Computed values

Compound, Symmetry, Theory, Magnetization M [μB/atom]
tantalum oxynitride (TaON), "Pca2₁, no. 29", DFT-r2SCAN, 0.0